Compound, Space group, System, Theory, Remark, Result
wurtzite MgSe, P63mc, +1.2% biaxial strain in the (11-20) plane, PET-OMat-S (machine-learned potential), -, strain energy 1.638 meV per atom; avg. in-plane stress (+ = tension) 0.814 GPa
HgZn4SeTe4, Cm, +1.5% biaxial strain in the (001) plane, PBEsol, -, strain energy 2.530 meV per atom; avg. in-plane stress (+ = tension) 0.956 GPa
c-boron nitride, -, +1.5% shear strain between [110] and [001], PET-OMat-S+D3(BJ) (machine-learned potential), -, strain energy 1.571 meV per atom; shear stress 6.104 GPa
Cs2AgRhCl6, P-3m1, +2% biaxial strain in the (10-10) plane, PET-OMAD-S (machine-learned potential), -, strain energy 1.395 meV per atom; avg. in-plane stress (+ = tension) 0.373 GPa
CaZnOS (calcium zinc oxysulfide), P6₃mc, "+1.5% uniaxial strain along [11-20], other dimensions held", r2SCAN, -, strain energy 1.649 meV per atom; uniaxial tensile stress (negative in compression) 2.006 GPa
SrRuO₃ (monostrontium ruthenate), I4/mcm, -1% biaxial strain in the (110) plane, PET-OMat-S (machine-learned potential), -, strain energy 2.695 meV per atom; avg. in-plane stress (+ = tension) -3.344 GPa
Mg3NSb, Pm-3m, +0.8% biaxial strain in the (001) plane, PBEsol, -, strain energy 1.057 meV per atom; avg. in-plane stress (+ = tension) 1.304 GPa
Cu₂ZnSiSe₂Te₂, Fmm2, +2% uniaxial strain along [001], r2SCAN, -, strain energy 1.498 meV per atom; uniaxial tensile stress (negative in compression) 1.028 GPa
SiGe, Imm2, -0.8% biaxial strain in the (001) plane, LDA, -, strain energy 1.412 meV per atom; avg. in-plane stress (+ = tension) -1.247 GPa
WMoS₄, P6̄m2, "-3% uniaxial strain along [11-20], other dimensions held", BEEF-vdW, -, strain energy 12.72 meV per atom; uniaxial tensile stress (negative in compression) -7.031 GPa
Ti₃Cu₄, I4/mmm, -1% biaxial strain in the (001) plane, PET-OMat-S (machine-learned potential), -, strain energy 1.703 meV per atom; avg. in-plane stress (+ = tension) -1.965 GPa
Hf₃ZrCN₃, Pm3̄m, "+1.6% biaxial strain in the (110) plane, other dimensions held", PET-OMat-S (machine-learned potential), -, strain energy 10.77 meV per atom; avg. in-plane stress (+ = tension) 8.649 GPa
Cu3Au-type Mn₃Ge, -, -1.2% uniaxial strain along [001], LAK, doubtful, strain energy 0.066 meV per atom; uniaxial tensile stress (negative in compression) -0.207 GPa
CaFe₂Si₂, I4/mmm, "+2% uniaxial strain along [100], other dimensions held", HSE06, doubtful, strain energy 2.454 meV per atom; uniaxial tensile stress (negative in compression) 2.248 GPa
SrRu₂O₆, P3̄1m, +1.5% shear strain between [1-100] and [0001], PBEsol, -, strain energy 0.360 meV per atom; shear stress 0.572 GPa
SnGe₃Si₆, Imm2, "+3% biaxial strain in the (100) plane, other dimensions held", BEEF-vdW, -, strain energy 21.37 meV per atom; avg. in-plane stress (+ = tension) 4.769 GPa